First-principles data

We ran optB88-vdW//rev-vdW-DF2 on the reaction MoCp(CO)2(NO)* + O* → MoCp(CO)(NO)* + CO2* on Mo(111) (remark: this method puts whole depositions too far uphill) and found that its reaction energy at infinite separation of the adsorbed species is 0.26 eV. We ran r2SCAN+rVV10//rev-vdW-DF2 on the elementary step CH₃C(C)CH* + * → CH₂C(C)CH* + H* on Ru(101̄5) (remark: not checked against measurements) and found that its reaction energy at infinite separation of the adsorbed species is 0.20 eV.